Formula  Case  Method  Remark  Result
non-crystalline In–Ga–Zn oxide with [In]:[Ga]:[Zn] = 5:1:6  O atom (bonded to 2 In and 1 Ga; 3.90 Å from the defect) at interstitial H (charge -1; as H on metal; nearest metals In at 1.8 Å, Ga at 2.2 Å, Zn at 2.6 Å, Zn at 2.7 Å and Ga at 2.9 Å)  LAK on r2SCAN geometries  such values missed their lab check; a learned potential made the glass; usually not the lowest form at this charge  quadrupole coupling C_Q of ¹⁷O 4.72 MHz
beta-gallium oxide  defect pair of interstitial O and Ti substituting for Ga (Oᵢ–Ti_Ga), charge 0, spin 1/2, on the Ga site with 6 O at a mean 2.00 Å, about C1 symmetry, nucleus: O with 2 Ga at 1.88 to 1.94 Å, 1 Ti at 1.95 Å and 1 O at 1.97 Å, 1.97 Å from the atom with the most spin  DD-PBE0 on HSE06 geometries  this charge is never the stable one  isotropic ¹⁷O hyperfine coupling a -62.5 MHz; axial ¹⁷O hyperfine coupling b (A∥ = a + 2b) -54.7 MHz; quadrupole coupling eQVzz/h of ¹⁷O -2.25 MHz; net spin on the atom (in its Voronoi cell) 0.307 electrons